We ran HSE06 on r2SCAN geometries on the O atom (of those within 4 Å) whose 1s level changes most at an O vacancy holding one H (charge -1; with two electrons trapped on metals) in non-crystalline In–Ga–Zn oxide with [In]:[Ga]:[Zn] = 2:1:1 (remark: such values missed their lab check; a learned potential made the glass; most sites may ionize in a larger cell; some sites aren't minima in HSE06; some sites include a lasting rearrangement of the glass; most sites are probably less stable than at charge +1) and found that its mean magnitude of the nuclear quadrupole coupling constant C_Q of ¹⁷O over the 5 sites bonded to 3 In is 5.64 MHz, its ¹⁷O C_Q magnitude (mean of the 3 sites with 3 In and 1 Zn neighbors) is 2.19 MHz and its size of the quadrupole coupling C_Q of ¹⁷O, mean over the 5 sites where it's bonded to 1 In, 1 Ga and 1 Zn is 4.45 MHz. We ran HSE06 on r2SCAN geometries on a hydroxyl's O at an O vacancy holding two H (charge +2) in amorphous In-Ga-Zn oxide (In:Ga:Zn = 1:1:2) (remark: such values missed their lab check; a learned potential made the glass; some sites include a lasting rearrangement of the glass) and found that its average magnitude of C_Q = e²qQ/h for ¹⁷O across 8 sites is 5.59 MHz, its ¹⁷O NMR quadrupolar coupling magnitude abs(C_Q), lowest of 8 sites is 4.08 MHz, its maximum magnitude of the ¹⁷O quadrupolar coupling constant C_Q over 8 sites is 6.86 MHz and its site-to-site variation in the absolute ¹⁷O quadrupole coupling constant C_Q (1σ, 8 sites) is 1.03 MHz. When the O atom (of those within 4 Å) whose 1s level changes most at an O vacancy holding one H (charge -1; with two electrons trapped on metals) in non-crystalline In–Ga–Zn oxide with [In]:[Ga]:[Zn] = 4:1:1 is calculated with HSE06 on r2SCAN geometries (remark: such values missed their lab check; a learned potential made the glass; most sites may ionize in a larger cell; some sites aren't minima in HSE06; some sites include a lasting rearrangement of the glass; most sites are probably less stable than at charge +1), the ¹⁷O C_Q magnitude (mean of the 5 sites with 3 In and 1 Ga neighbors) is 2.71 MHz and the mean magnitude of the nuclear quadrupole coupling constant C_Q of ¹⁷O over the 3 sites bonded to 4 In is 2.44 MHz. When the O atom (of those within 4 Å) whose 1s level changes most at an O vacancy holding one H (charge -1; with two electrons trapped on metals) in amorphous Ga-Zn-O with Ga:Zn = 1:2 is calculated with LAK on r2SCAN geometries (remark: such values missed their lab check; a learned potential made the glass; some sites may ionize in a larger cell; some sites include a lasting rearrangement of the glass; most sites are probably less stable than at charge +1), the mean magnitude of the nuclear quadrupole coupling constant C_Q of ¹⁷O over the 6 sites bonded to 4 Zn is 1.76 MHz. When a hydroxyl's O at interstitial H (charge -1; with two electrons trapped on metals) in amorphous InGaZnO4 is calculated with HSE06 on r2SCAN geometries (remark: such values missed their lab check; a learned potential made the glass; some sites may ionize in a larger cell; some sites aren't minima in HSE06; most sites include a lasting rearrangement of the glass; most sites are probably less stable than at charge +1), the average magnitude of C_Q = e²qQ/h for ¹⁷O across 64 sites is 5.78 MHz, the ¹⁷O NMR quadrupolar coupling magnitude abs(C_Q), lowest of 64 sites is 4.00 MHz, the maximum magnitude of the ¹⁷O quadrupolar coupling constant C_Q over 64 sites is 7.53 MHz, the site-to-site variation in the absolute ¹⁷O quadrupole coupling constant C_Q (1σ, 64 sites) is 0.86 MHz and the mean magnitude of the nuclear quadrupole coupling constant C_Q of ¹⁷O over the 5 sites bonded to 2 Ga is 6.41 MHz.